Within r2SCAN+rVV10 on rescaled rev-vdW-DF2 geometries, In_Cu in the outermost atomic layer of Cu(110) (remark: the same calculation in rev-vdW-DF2 missed its lab check on pure metals) is found to have a substitution energy (In taken from gaseous InH3 minus 3/2 H2, Cu returned to solid Cu) of -2.99 eV and a segregation energy (from the like site 3.7 Å deep, negative if this site is favored) of -1.31 eV.

Within BEEF-vdW on rescaled rev-vdW-DF2 geometries, Co-doped stepped Ir(211) (one dopant atom on the Ir site 4.6 Å below the surface) (remark: the same calculation in rev-vdW-DF2 missed its lab check on pure metals) is found to have a substitution energy (Co taken from ferromagnetic solid Co, Ir returned to solid Ir) of 0.16 eV.